Computed values

DFT (PBEsol) predicts that a (100) film of FeGe2 (about 9 Å thick, with Sn for the outermost Ge) has a mean distance to the closest neighbouring atom of 2.471 Å, a geometric thickness (center to center of the outermost atoms) of 8.421 Å and a nearest-neighbour distance from a substitution site to the rest of the slab of 2.636 Å.